the reaction Ta(N(CH3)2)3(NH)* + H* → Ta(N(CH3)2)2(NH)* + HN(CH3)2* on N-terminated ε-TaN(10-11) by harmonic transition-state theory on optB88-vdW//rev-vdW-DF2 (remark: the same calculation in rev-vdW-DF2 missed its lab check on barriers; the saddle is only one stage's, and another may be higher; a much lower path may exist; DFT didn't follow the whole path) => base-10 logarithm of the per-site forward rate constant in s⁻¹ at 200 °C and unit coverages -8.7, base-10 logarithm of the per-site forward rate constant in s⁻¹ at 300 °C and unit coverages -4.9, base-10 logarithm of the per-site forward rate constant in s⁻¹ at 400 °C and unit coverages -2.3, 300 °C reverse rate constant per site at unit coverages, log10(k/s⁻¹) -5.6
the reaction SiH3F* → SiH2F* + H* on Co/Si-terminated CoSi(100) by harmonic transition-state theory on r2SCAN+rVV10//rev-vdW-DF2 (remark: the same calculation in rev-vdW-DF2 missed its lab check on barriers; it probably has a faster way to split; the slab's lower magnetic state isn't used) => base-10 logarithm of the forward reaction rate constant in s⁻¹ at 200 °C 12.1, base-10 logarithm of the forward reaction rate constant in s⁻¹ at 300 °C 12.3, base-10 logarithm of the forward reaction rate constant in s⁻¹ at 400 °C 12.3, 300 °C reverse rate constant per site at unit coverages, log10(k/s⁻¹) 8.2, reactive sticking coefficient at 300 °C (log10) 0.0
the reaction SiH2F* → SiH2* + F* on Si-terminated tetragonal WSi2(112) by harmonic transition-state theory on r2SCAN+rVV10//rev-vdW-DF2 (remark: the same calculation in rev-vdW-DF2 missed its lab check on barriers) => base-10 logarithm of the forward reaction rate constant in s⁻¹ at 200 °C 3.9, base-10 logarithm of the forward reaction rate constant in s⁻¹ at 300 °C 5.3, base-10 logarithm of the forward reaction rate constant in s⁻¹ at 400 °C 6.3, 300 °C reverse rate constant per site at unit coverages, log10(k/s⁻¹) 0.0
elementary step cyclo[CH(O)CH2CH2CHCHCH2CH2CH]* + O* -> cyclo[CCH2CH2CH(O)CHCH2CH2CH]* + OH* on the Ru(0001) surface by harmonic transition-state theory on optB88-vdW//rev-vdW-DF2 (remark: the same calculation in rev-vdW-DF2 missed its lab check on barriers) => base-10 logarithm of the per-site forward rate constant in s⁻¹ at 200 °C and unit coverages 1.0, base-10 logarithm of the per-site forward rate constant in s⁻¹ at 300 °C and unit coverages 3.2, base-10 logarithm of the per-site forward rate constant in s⁻¹ at 400 °C and unit coverages 4.7, 300 °C reverse rate constant per site at unit coverages, log10(k/s⁻¹) 5.1